DFT-HSE06 run on Tl2HgBr4 (001) surface in C2/m, 7.7 Å thick film finished: mean NN distance = 2.819 angstrom, slab thickness between the outermost nuclei = 4.649 angstrom, shortest interatomic distance = 2.482 angstrom